DFT results

Within DFT (r2SCAN), Nb12RuSn3 [Pmmm] is found to have a Nb 4d PDOS at EF (states/eV/Nb atom) of 0.87, a Ru 4d PDOS at EF (states/eV/Ru atom) of 0.44, a Sn 5s PDOS at EF (states/eV/Sn atom) of 0.021 and a Sn 5p PDOS at EF (states/eV/Sn atom) of 0.15.
InSb₄F₁₃ [I4̄] was studied in hybrid DFT (HSE06), where its calculated direct band gap equals 5.06 eV, its calculated Eg^SOC equals 4.86 eV and its calculated direct band gap with SOC equals 5.01 eV.
Within DFT (r2SCAN), Mg₈PdSn₂ [Immm] is found to have a density of states at the Fermi level with spin-orbit coupling of 0.29 per eV per atom.
Cs2NbF6 [C2/m] was studied in r2SCAN shifted to the HSE06 gap, where its calculated absorption onset energy minus bandgap equals 0.06 eV, its energy at which direct absorption first reaches 10 per micrometre equals 8.07 eV, its α at 589 nm (direct transitions only) equals 0.00 per μm and its ideal solar conversion efficiency of a 0.5 micron thick PV cell without phonon-assisted absorption equals 2.2 %.
Within DFT (r2SCAN), Ba₂Pd₂Au₁₅ [R3̄m] is found to have a volume of 20.1 Å^3/atom.
InTiVI₆ [C2] was studied in r2SCAN+U+rVV10 shifted to the HSE06 gap, where its na(589 nm) equals 2.20, its refractive index for 589 nm light polarised parallel to the b-axis equals 2.30 and its nc(589 nm) equals 2.34.
Within DFT (r2SCAN), V3W4Cr [P4/mmm] is found to have a density of states at the Fermi level with spin-orbit coupling of 0.51 per eV per atom and an E_coh (SOC) of 6.01 eV per atom.
C₁₃H₁₅F₃N₂OS [P2₁] was studied in r2SCAN+rVV10 shifted to the HSE06 gap, where its refractive index in the long-wavelength limit equals 1.62, its clamped-ion dielectric permittivity ε(∞) equals 2.64, its refractive index at a wavelength of 589 nm equals 1.65, its birefringence in the long-wavelength limit equals 0.114, its birefringence Δn at 589 nm equals 0.123 and its Abbe number Vd equals 37.
Within DFT (r2SCAN), Sc₅Pt₄Si₆ [Immm] is found to have an average net Bader charge per Sc atom of 1.59 e, an average net Bader charge per Pt atom of -1.70 e and an average net Bader charge per Si atom of -0.19 e.
Cs₅BiO [Immm] was studied in r2SCAN+rVV10, where its E above hull equals 6 meV per atom, its atomization energy per atom equals 2.14 eV per atom, its density equals 4.93 g/cm^3 and its DFT+SOC formation energy equals -0.810 eV per atom.
Within DFT (r2SCAN), SrMgGa₂Al₂ [P3̄m1] is found to have a bulk resistivity times mean free path along the axis where the product is largest of 19.3 ×10⁻¹⁶ Ω m².
Within hybrid DFT (HSE06), CaMoON2 [P1] is found to have a calculated direct band gap of 1.96 eV and a calculated Eg^SOC of 1.88 eV.
Within DFT (r2SCAN), ZrRh₂IrB [P4/mmm] is found to have a reflectivity at 450 nm of 58 %, a reflectivity at 550 nm of 46 %, a reflectivity at 633 nm of 42 % and a reflectivity at 650 nm of 42 %.
Within r2SCAN+U+rVV10, Na₅CrCl₈ [Cmmm] is found to have a m*_DOS (electrons) of 6.4 mₑ, a CB effective density of states at 300 K of 4e+20 cm^-3, an energy separation to the next conduction band of the same spin of 0.00 eV, a separation between the spin-up and spin-down conduction band minima of 1.35 eV, an effective mass of holes of 15 mₑ and a density-of-states mass md* for holes of 7.7 mₑ.
Within r2SCAN+rVV10, Cs₂GeS₄ [C2/m] is found to have an elastic stiffness constant C11 of 38.8 GPa, an elastic stiffness constant C12 of 8.4 GPa, an elastic stiffness constant C13 of 12.9 GPa, an elastic stiffness constant C22 of 34.5 GPa, an elastic stiffness constant C23 of 8.1 GPa and an elastic stiffness constant C33 of 35.4 GPa.
Y₄ScAl₅ [P4/mmm] was studied in DFT (r2SCAN) (remark: metallic, and in good metals electrons carry most of the heat), where its B/G equals 1.81, its longitudinal speed of sound equals 5.48 km/s, its shear sound velocity equals 3.09 km/s, its average sound velocity equals 3.44 km/s, its Debye temperature equals 363 K and its minimum lattice thermal conductivity equals 0.81 W/mK.